Calculated properties

With r2SCAN, intrinsic part, bands filled at 300 K, we obtain for TaC (tantalum carbide) (space group P63/mmc) a collinear spin Hall conductivity from r2SCAN with spins parallel to the spin current of 138 ħ/e S/cm and an intrinsic spin Hall conductivity calculated with r²SCAN of -647 ħ/e S/cm. With r2SCAN, intrinsic part, bands filled at 300 K, we obtain for Ta4CoSi (space group Cmme) a collinear spin Hall conductivity from r2SCAN with spins parallel to the spin current of 227 ħ/e S/cm and an intrinsic spin Hall conductivity calculated with r²SCAN of -814 ħ/e S/cm. With r2SCAN, intrinsic part, bands filled at 300 K, we obtain for ThPtAu (space group P-6m2) a collinear spin Hall conductivity from r2SCAN with spins parallel to the spin current of 136 ħ/e S/cm and an intrinsic spin Hall conductivity calculated with r²SCAN of 310 ħ/e S/cm. With r2SCAN, intrinsic part, bands filled at 300 K, we obtain for Tl2In (space group P63/mmc) (remark: two meshes differ by 12) a collinear spin Hall conductivity from r2SCAN with spins parallel to the spin current of 8 ħ/e S/cm. Calculations on HfTa2C2 (space group R-3m) with r2SCAN, intrinsic part, bands filled at 300 K yield a collinear spin Hall conductivity from r2SCAN with spins parallel to the spin current of 22 ħ/e S/cm and an intrinsic spin Hall conductivity calculated with r²SCAN of -841 ħ/e S/cm. With r2SCAN, intrinsic part, bands filled at 300 K, we obtain for Pt7Al3O6 (space group P-3m1) a collinear spin Hall conductivity from r2SCAN with spins parallel to the spin current of 650 ħ/e S/cm and an intrinsic spin Hall conductivity calculated with r²SCAN of 569 ħ/e S/cm. Calculations on MgRu2Ir3 (space group P4/mmm) with r2SCAN, intrinsic part, bands filled at 300 K yield a collinear spin Hall conductivity from r2SCAN with spins parallel to the spin current of 62 ħ/e S/cm and an intrinsic spin Hall conductivity calculated with r²SCAN of 894 ħ/e S/cm. Calculations on Ru2IrZnSi2 (space group P-3m1) with r2SCAN, intrinsic part, bands filled at 300 K yield a collinear spin Hall conductivity from r2SCAN with spins parallel to the spin current of 17 ħ/e S/cm and an intrinsic spin Hall conductivity calculated with r²SCAN of -12 ħ/e S/cm.